Calculated properties

| Compound | Symmetry | Functional | Result |
|---|---|---|---|
| C₂₂H₃₂CdN₁₂O₁₀ | P-1 | r²SCAN with spin–orbit coupling | valence-band spin splitting 0.00 meV; valence-band spin-splitting coefficient α 0.00 eV Å; spin splitting of the conduction band 0.00 meV; linear spin-splitting coefficient of the conduction band 0.00 eV Å |
| La₂(SeO₃)₃ (lanthanum selenite) | Pnma | r²SCAN with spin–orbit coupling | valence-band spin splitting 0.00 meV; valence-band spin-splitting coefficient α 0.00 eV Å; spin splitting of the conduction band 0.00 meV; linear spin-splitting coefficient of the conduction band 0.00 eV Å |
| LaN (lanthanum nitride) | Pmmn | r²SCAN with spin–orbit coupling | valence-band spin splitting 0.00 meV; valence-band spin-splitting coefficient α 0.00 eV Å; spin splitting of the conduction band 0.00 meV; linear spin-splitting coefficient of the conduction band 0.00 eV Å |
| thallium copper gallium bromide TlCuGa₂Br₈ | P-3 | r²SCAN with spin–orbit coupling | valence-band spin splitting 0.00 meV; valence-band spin-splitting coefficient α 0.00 eV Å; spin splitting of the conduction band 0.00 meV; linear spin-splitting coefficient of the conduction band 0.00 eV Å |
| ZnSe (zinc selenide) | P4₂/mnm | r²SCAN with spin–orbit coupling | valence-band spin splitting 0.00 meV; valence-band spin-splitting coefficient α 0.00 eV Å; spin splitting of the conduction band 0.00 meV; linear spin-splitting coefficient of the conduction band 0.00 eV Å |
| Y₅O₄F₇ | Aea2 | r²SCAN with spin–orbit coupling | valence-band spin splitting 0.00 meV; spin splitting of the conduction band 0.00 meV |
| CsLaHgS3 | Cmcm | r²SCAN with spin–orbit coupling | valence-band spin splitting 0.00 meV; valence-band spin-splitting coefficient α 0.00 eV Å; spin splitting of the conduction band 0.00 meV; linear spin-splitting coefficient of the conduction band 0.00 eV Å |
| calcium carbide Ca₂C₃ | Fdd2 | r²SCAN with spin–orbit coupling | valence-band spin splitting 2 meV; spin splitting of the conduction band 0.00 meV |
| Rb2HgBrCl3 | Immm | r²SCAN with spin–orbit coupling | valence-band spin splitting 0.00 meV; valence-band spin-splitting coefficient α 0.00 eV Å; spin splitting of the conduction band 0.00 meV; linear spin-splitting coefficient of the conduction band 0.00 eV Å |
| calcium tantalum niobium oxide CaTaNbO₆ | P-31c | r²SCAN with spin–orbit coupling | valence-band spin splitting 0.00 meV; valence-band spin-splitting coefficient α 0.00 eV Å; spin splitting of the conduction band 0.00 meV; linear spin-splitting coefficient of the conduction band 0.00 eV Å |
| Sn₂Tl₂Si₂O₇ | P-3m1 | r²SCAN with spin–orbit coupling | valence-band spin splitting 0.00 meV; valence-band spin-splitting coefficient α 0.00 eV Å; spin splitting of the conduction band 0.00 meV; linear spin-splitting coefficient of the conduction band 0.00 eV Å |
| AgSb2 | P21/c | r²SCAN with spin–orbit coupling | valence-band spin splitting 0.00 meV; valence-band spin-splitting coefficient α 0.00 eV Å; spin splitting of the conduction band 0.00 meV; linear spin-splitting coefficient of the conduction band 0.00 eV Å |
| C₅H₁₁NO | P2₁/c | r²SCAN with spin–orbit coupling | valence-band spin splitting 0.00 meV; valence-band spin-splitting coefficient α 0.00 eV Å; spin splitting of the conduction band 0.00 meV; linear spin-splitting coefficient of the conduction band 0.00 eV Å |
| barium silver copper selenide BaAgCuSe₂ | Cmme | r²SCAN with spin–orbit coupling | valence-band spin splitting 0.00 meV; valence-band spin-splitting coefficient α 0.00 eV Å; spin splitting of the conduction band 0.00 meV; linear spin-splitting coefficient of the conduction band 0.00 eV Å |
| ordered In₀.₅Ga₀.₅S | I4/mcm | r²SCAN with spin–orbit coupling | valence-band spin splitting 0.00 meV; valence-band spin-splitting coefficient α 0.00 eV Å; spin splitting of the conduction band 0.00 meV; linear spin-splitting coefficient of the conduction band 0.00 eV Å |
| francium actinium selenide FrAcSe₂ | R-3m | r²SCAN with spin–orbit coupling | valence-band spin splitting 0.00 meV; valence-band spin-splitting coefficient α 0.00 eV Å; spin splitting of the conduction band 0.00 meV; linear spin-splitting coefficient of the conduction band 0.00 eV Å |
| CsIF2 | P63/mmc | r²SCAN with spin–orbit coupling | valence-band spin splitting 0.00 meV; valence-band spin-splitting coefficient α 0.00 eV Å; spin splitting of the conduction band 0.00 meV; linear spin-splitting coefficient of the conduction band 0.00 eV Å |
| rubidium thallium magnesium chloride RbTlMgCl₄ | P2₁/m | r²SCAN with spin–orbit coupling | valence-band spin splitting 0.00 meV; valence-band spin-splitting coefficient α 0.00 eV Å; spin splitting of the conduction band 0.00 meV; linear spin-splitting coefficient of the conduction band 0.00 eV Å |
| Mg(NO₃)₂ (magnesium nitrate) | Pca2₁ | r²SCAN with spin–orbit coupling | valence-band spin splitting 0.00 meV; spin splitting of the conduction band 0.00 meV |
| manganese aluminum silicide MnAlSi | I4mm | r²SCAN with spin–orbit coupling | valence-band spin splitting 1 meV; valence-band spin-splitting coefficient α 0.07 eV Å; spin splitting of the conduction band 25 meV |
| C4H8N2OS | P21/c | r²SCAN with spin–orbit coupling | valence-band spin splitting 0.00 meV; valence-band spin-splitting coefficient α 0.00 eV Å; spin splitting of the conduction band 0.00 meV; linear spin-splitting coefficient of the conduction band 0.00 eV Å |
| W3TeO12 | P1 | r²SCAN with spin–orbit coupling | valence-band spin splitting 2 meV; spin splitting of the conduction band 27 meV; linear spin-splitting coefficient of the conduction band 0.35 eV Å |
| cesium sodium titanium selenide CsNaTiSe₃ | Cmcm | r²SCAN with spin–orbit coupling | valence-band spin splitting 0.00 meV; valence-band spin-splitting coefficient α 0.00 eV Å; spin splitting of the conduction band 0.00 meV; linear spin-splitting coefficient of the conduction band 0.00 eV Å |
| CeSrSiO₅ | C2/c | r²SCAN with spin–orbit coupling | valence-band spin splitting 0.00 meV; valence-band spin-splitting coefficient α 0.00 eV Å; spin splitting of the conduction band 0.00 meV; linear spin-splitting coefficient of the conduction band 0.00 eV Å |
| YNpO₆H₂ | P-1 | r²SCAN with spin–orbit coupling | valence-band spin splitting 0.00 meV; valence-band spin-splitting coefficient α 0.00 eV Å; spin splitting of the conduction band 0.00 meV; linear spin-splitting coefficient of the conduction band 0.00 eV Å |
| MgB₂S₄ | P2₁/c | r²SCAN with spin–orbit coupling | valence-band spin splitting 0.00 meV; valence-band spin-splitting coefficient α 0.00 eV Å; spin splitting of the conduction band 0.00 meV; linear spin-splitting coefficient of the conduction band 0.00 eV Å |
| NaRa2ReO6 | Fm-3m | r²SCAN with spin–orbit coupling | valence-band spin splitting 0.00 meV; valence-band spin-splitting coefficient α 0.00 eV Å; spin splitting of the conduction band 0.00 meV; linear spin-splitting coefficient of the conduction band 0.00 eV Å |
| K₂CaZr(C₂O₄)₄·8H₂O | I-4 | r²SCAN with spin–orbit coupling | valence-band spin splitting 0.00 meV; spin splitting of the conduction band 0.00 meV |
| CrLaO₄Cl | C2/m | r²SCAN with spin–orbit coupling | valence-band spin splitting 0.00 meV; valence-band spin-splitting coefficient α 0.00 eV Å; spin splitting of the conduction band 0.00 meV; linear spin-splitting coefficient of the conduction band 0.00 eV Å |
| C₁₈H₃₂O₂₂Y₂ | P-1 | r²SCAN with spin–orbit coupling | valence-band spin splitting 0.00 meV; valence-band spin-splitting coefficient α 0.00 eV Å; spin splitting of the conduction band 0.00 meV; linear spin-splitting coefficient of the conduction band 0.00 eV Å |
| TaOI₂Cl | C2/m | r²SCAN with spin–orbit coupling | valence-band spin splitting 0.00 meV; valence-band spin-splitting coefficient α 0.00 eV Å; spin splitting of the conduction band 0.00 meV; linear spin-splitting coefficient of the conduction band 0.00 eV Å |
| Cs₂SiTeSeS | C2/m | r²SCAN with spin–orbit coupling | valence-band spin splitting 0.00 meV; valence-band spin-splitting coefficient α 0.00 eV Å; spin splitting of the conduction band 0.00 meV; linear spin-splitting coefficient of the conduction band 0.00 eV Å |